Calculated properties

Fe2O2(TeO3) (P21/c); r²SCAN+U; bulk modulus B0: 102 GPa